We ran DFT (r2SCAN) on Nb on Hf's site next to Sc on Hf's site in monoclinic HfO2 (P21/c) (in its lowest form at each charge) (remark: not checked against measurements) and found that its Ω_rel at q = 0 is -3.1 Å^3, its slope of the defect formation energy versus biaxial strain in the (001) plane (tensile positive) for charge state 0 is 64 meV/% and its ∂E_form/∂ε for [100] uniaxial loading with free lateral relaxation, tensile strain positive, charge 0 is 18 meV/%.